Calculated properties

Cu2O(100) with 5.6 bridging OH per nm² (a model of copper's native oxide), reaction [C2H3O2]* + MoCl5 → Cl* + [C2H3O2]MoCl4* at a full inhibitor layer of acetic acid (bound by AcOH + OH* → C2H3O2* + H2O; 5.6 per nm²), less one molecule per cell,, 1.43 nm² cell, gas at 10 Pa by transition-state theory on optB88-vdW//r2SCAN+rVV10 (remark: not checked against measurements; from a constrained structure, not a true saddle; in the adsorbed product the ligand only bridges to the surface; the constraint may raise the top; the product can fall back, so it assumes a further step that takes 1 s; with estimated vibrations) => log10 of the net rate per site in s⁻¹, ignoring competing reactions (250 °C) -0.7, log10 of the net rate per site in s⁻¹, ignoring competing reactions (400 °C) -3.6, log10 of the net rate per site in s⁻¹, ignoring competing reactions (550 °C) -5.5
amorphous SiO2 with 4.1 OH per nm², reaction O-H* + MoOF4 → O-MoOF3* + HF at a full inhibitor layer of acetic acid (bound by AcOH + OH* → C2H3O2* + H2O; 3.4 per nm²), less one molecule per cell,, 1.45 nm² cell, gas at 10 Pa by transition-state theory on r2SCAN+rVV10 (remark: not checked against measurements; one patch of a glass that a learned potential made; the slab has a lower form; with estimated vibrations) => log10 of the net rate per site in s⁻¹, ignoring competing reactions (250 °C) -0.9, log10 of the net rate per site in s⁻¹, ignoring competing reactions (400 °C) -0.9, log10 of the net rate per site in s⁻¹, ignoring competing reactions (550 °C) -0.8
bare Ru(0001), reaction Ru(chd)(CO)3 → C9H7O3Ru* + H* (by C-H scission; Ru(chd)(CO)3 = tricarbonyl(1,3-cyclohexadiene)ruthenium) at a full inhibitor layer of butanethiol (bound by BuSH → C4H9S* + ½ H2; 5.7 per nm²), less one molecule per cell,, 1.57 nm² cell, gas at 10 Pa by transition-state theory on optB88-vdW//r2SCAN+rVV10 (remark: not checked against measurements; a product has no bond to the surface, and might desorb; an unconfirmed saddle; assumes that the H is carried off; with estimated vibrations) => log10 of the net rate per site in s⁻¹, ignoring competing reactions (150 °C) -11.3, log10 of the net rate per site in s⁻¹, ignoring competing reactions (250 °C) -9.9, log10 of the net rate per site in s⁻¹, ignoring competing reactions (350 °C) -9.0
amorphous Al2O3 with 7.2 OH per nm², reaction O-H* + MoCl5 → O-MoCl4* + HCl at a full inhibitor layer of acetylacetone (enol) (bound by Hacac + OH* → C5H7O2* + H2O; 3.6 per nm²), less one molecule per cell,, 1.11 nm² cell, gas at 10 Pa by transition-state theory on r2SCAN+rVV10 (remark: not checked against measurements; a product has no bond to the surface, and might desorb; a surface atom is drawn up, over an unknown barrier; from a constrained structure, not a true saddle; one patch of a glass that a learned potential made; the slab has a lower form; the top may be a constrained point on the way into the layer; with estimated vibrations) => log10 of the net rate per site in s⁻¹, ignoring competing reactions (250 °C) -0.2, log10 of the net rate per site in s⁻¹, ignoring competing reactions (400 °C) -0.7, log10 of the net rate per site in s⁻¹, ignoring competing reactions (550 °C) -1.0
clean TiN(100), reaction MoCp2H2 → MoH2(C5H5)* + C5H5* (MoCp2H2 = bis(cyclopentadienyl)dihydridomolybdenum) at a full inhibitor layer of butanethiol (bound by BuSH → C4H9S* + ½ H2; 5.6 per nm²), lateral cell area 1.78 nm², under 10 Pa of gas by transition-state theory on rev-vdW-DF2//r2SCAN+rVV10 (remark: not checked against measurements; from a constrained structure, not a true saddle; the final products' energy is unknown; the inhibitors move aside, over an unknown barrier; the reference layer relaxed to a lower form; with estimated vibrations) => log10 of the net rate per site in s⁻¹, ignoring competing reactions (150 °C) -92.7, log10 of the net rate per site in s⁻¹, ignoring competing reactions (250 °C) -75.2, log10 of the net rate per site in s⁻¹, ignoring competing reactions (350 °C) -63.2
bare Cu(111), reaction MoOF4 → MoOF3* + F*, 0.88 nm² cell, gas at 10 Pa by transition-state theory on rev-vdW-DF2//r2SCAN+rVV10 (remark: this method missed its lab check on sticking probabilities; the product can fall back, so it assumes a further step that takes 1 s; the saddle may be that of another motion) => log10 of the net rate per site in s⁻¹, ignoring competing reactions (150 °C) -13.4, log10 of the net rate per site in s⁻¹, ignoring competing reactions (250 °C) -13.2, log10 of the net rate per site in s⁻¹, ignoring competing reactions (350 °C) -13.0, log10 of the net rate per site in s⁻¹, ignoring competing reactions (450 °C) -12.9
amorphous Si₃N₄ with 4.3×10¹⁴ cm⁻² NH₂ and 4.3×10¹⁴ cm⁻² NH, reaction Mo(CO)6 → Mo(CO)5* + CO at a full inhibitor layer of HCOOH (bound by HCOOH + NH2* → CHO2* + NH3; 4.3 per nm²), lateral cell area 1.16 nm², under 10 Pa of gas by transition-state theory on rev-vdW-DF2//r2SCAN+rVV10 (remark: not checked against measurements; an unconfirmed saddle; its edge-sharing tetrahedra may be unusually reactive; one patch of a glass that a learned potential made; the separated products may be too high; the slab has a lower form; with estimated vibrations) => log10 of the net rate per site in s⁻¹, ignoring competing reactions (150 °C) -11.9, log10 of the net rate per site in s⁻¹, ignoring competing reactions (250 °C) -9.6, log10 of the net rate per site in s⁻¹, ignoring competing reactions (350 °C) -8.1
a-MoO₃ with 4.1 OH/nm² (Mo native oxide model), reaction O-H* + Mo(NtBu)2(NMe2)2 → O-Mo(NtBu)(NHtBu)(NMe2)2* (Mo(NtBu)2(NMe2)2 = bis(tert-butylimido)bis(dimethylamido)molybdenum), lateral cell area 1.46 nm², under 10 Pa of gas by transition-state theory on HSE06-D3(BJ)//r2SCAN+rVV10 (remark: r2SCAN+rVV10 missed its lab check on sticking probabilities; a lower path may exist; an electron probably moves on adsorption; one patch of a glass that a learned potential made; the adsorbed molecule is an ion; the product can fall back, so it assumes a further step that takes 1 s; with estimated vibrations) => log10 of the net rate per site in s⁻¹, ignoring competing reactions (150 °C) -1.3, log10 of the net rate per site in s⁻¹, ignoring competing reactions (250 °C) -2.1, log10 of the net rate per site in s⁻¹, ignoring competing reactions (350 °C) -4.6, log10 of the net rate per site in s⁻¹, ignoring competing reactions (450 °C) -6.7
OH-terminated wurtzite ZnO(0001) with a bridging hydroxyl density of 5.6 nm⁻², reaction aniline → NHPh* + H* (by N-H scission), lateral cell area 1.08 nm², under 10 Pa of gas by transition-state theory on ωB97M-V//r2SCAN+rVV10 (remark: r2SCAN+rVV10 missed its lab check on sticking probabilities; includes a rearrangement of the surface; the polar slab has an unscreened field; the product can fall back, so it assumes a further step that takes 1 s) => log10 of the net rate per site in s⁻¹, ignoring competing reactions (150 °C) -4.8, log10 of the net rate per site in s⁻¹, ignoring competing reactions (250 °C) -3.9, log10 of the net rate per site in s⁻¹, ignoring competing reactions (350 °C) -4.7, log10 of the net rate per site in s⁻¹, ignoring competing reactions (450 °C) -6.0
bare Mo(110) surface, reaction Hacac → C5H7O2* + H* (by C-H scission; Hacac = acetylacetone (enol)), lateral cell area 1.12 nm², under 10 Pa of gas by transition-state theory on r2SCAN+rVV10 (remark: this method missed its lab check on sticking probabilities) => log10 of the net rate per site in s⁻¹, ignoring competing reactions (150 °C) 4.4, log10 of the net rate per site in s⁻¹, ignoring competing reactions (250 °C) 4.4, log10 of the net rate per site in s⁻¹, ignoring competing reactions (350 °C) 4.3, log10 of the net rate per site in s⁻¹, ignoring competing reactions (450 °C) 4.3
amorphous HfO₂ with 6.7×10¹⁴ OH/cm², reaction O-[C3H9Si]* + HfCp2Cl2 → O-Hf(C5H5)2Cl* + [C3H9Si]Cl (HfCp2Cl2 = dichlorobis(cyclopentadienyl)hafnium) at a full inhibitor layer of (dimethylamino)trimethylsilane (bound by SiMe3(NMe2) + H* → SiC3H9* + C2H7N; 2.5 per nm²), less one molecule per cell,, lateral cell area 1.19 nm², under 10 Pa of gas by transition-state theory on ωB97M-V//r2SCAN+rVV10 (remark: not checked against measurements; one patch of a glass that a learned potential made; with estimated vibrations) => log10 of the net rate per site in s⁻¹, ignoring competing reactions (150 °C) -20.2, log10 of the net rate per site in s⁻¹, ignoring competing reactions (250 °C) -16.2, log10 of the net rate per site in s⁻¹, ignoring competing reactions (350 °C) -13.6
bare W(110), reaction Mo(MeCp)(CO)2(NO) → O* + C8H7MoNO2* (Mo(MeCp)(CO)2(NO) = dicarbonyl(methylcyclopentadienyl)(nitrosyl)molybdenum) at a full inhibitor layer of (dimethylamino)trimethylsilane (bound by SiMe3(NMe2) → SiC5H14N* + ½ H2; 2.0 per nm²), 1.48 nm² cell, gas at 10 Pa by transition-state theory on r2SCAN+rVV10 (remark: not checked against measurements; from a constrained structure, not a true saddle; the inhibitors move aside, over an unknown barrier; the top may be a constrained point on the way into the layer; with estimated vibrations) => log10 of the net rate per site in s⁻¹, ignoring competing reactions (150 °C) -3.0, log10 of the net rate per site in s⁻¹, ignoring competing reactions (250 °C) -3.4, log10 of the net rate per site in s⁻¹, ignoring competing reactions (350 °C) -3.5